Simulation summary

* a free-standing (001) film of 6 cation layers cut from polar orthorhombic (Pca21) Hf0.5Zr0.5O2, polar axis c, Hf and Zr in alternate planes, 1×2 cell, with 3 × (F⁻ added on the positive face and O replaced by F on the negative face) per 53 Å² cell: HSE06 on r²SCAN+rVV10 geometries (remark: not checked against measurements; includes the effect of the field from its faces' net charge; it may have no barrier to the lower form; rough, as the bare film leaves this phase; only metastable) energy change from the bare film (per pair of charges put on the faces, taking up HF and giving off H2O, negative if favorable) -1.961 eV
* free-standing (110) slab of tetragonal (P42/nmc) ZrO2 with 6 cation layers, indexed on a 3.6 × 3.6 × 5.2 Å cell, with 2 NH3 taken up on each face per 26 Å² cell: HSE06 on r²SCAN+rVV10 geometries (remark: not checked against measurements; the bare film is only metastable; it may have no barrier to the lower form; only metastable) energy change from the bare film (per NH3 taken up, negative if favorable) -0.666 eV